Compound & Case & Theory & Remark & O 1s chemical shift in binding energy, referenced to the average of all O sites in the defect-free film [eV] \\
\hline
amorphous InGaZnO$_{4}$ (a-InGaZnO$_{4}$) & O atom (of a hydroxyl; neighbours Ga at 1.93 Å (which has 3 O), In at 2.62 Å (6 O); H at 0.992 Å; 0.99 Å from the defect) at interstitial H (charge -1; as a hydroxyl; nearest metals Ga at 2.2 Å, Zn at 2.3 Å, Ga at 2.7 Å, Ga at 2.7 Å and In at 3.0 Å) & r2SCAN ΔSCF & a learned potential made the glass; metals trap two of the electrons, and in HSE06 such forms are almost never as stable as charge +1; without the cell's charged background, about 0.2 eV higher per unit of positive charge & 0.77 \\